* BiGaS3 (P21/m): PET-OMat-S (machine-learned potential) wavenumber of the lowest-lying optical phonon at the Brillouin zone centre (negative if imaginary) 32.56 cm^-1
* monoclinic Li2PbO2 (C2/c, No. 15): MACE-MPA-0 (machine-learned potential) wavenumber of the lowest-lying optical phonon at the Brillouin zone centre (negative if imaginary) -130.0 cm^-1
* monoclinic BaLaBiI8 (C2, No. 5): MACE-MPA-0 (machine-learned potential) wavenumber of the lowest-lying optical phonon at the Brillouin zone centre (negative if imaginary) -40.82 cm^-1
* cubic perovskite sodium metatantalate, +3% (001) biaxial strain: LDA (remark: doubtful) wavenumber of the lowest-lying optical phonon at the Brillouin zone centre (negative if imaginary) -183.3 cm^-1